We ran DFT-PBEsol on Ni2CoTi2Si4 [#156] and found that its lowest q = 0 optical phonon frequency ν_opt (minus sign if imaginary) is 105.5 cm⁻¹. We ran EAM (force field) on PtAgCu2 [P4/mmm] (remark: doubtful: it relaxed to a cell whose proportions differ from the given one's by over 8%) and found that its lowest q = 0 optical phonon frequency ν_opt (minus sign if imaginary) is 81.32 cm⁻¹. We ran MACE-MPA-0 (machine-learned potential) on PdHf2P2 [#194] and found that its lowest q = 0 optical phonon frequency ν_opt (minus sign if imaginary) is -53.26 cm⁻¹. When BiBaLi [#194] is calculated with vdW-DF-cx, the lowest q = 0 optical phonon frequency ν_opt (minus sign if imaginary) is 46.50 cm⁻¹.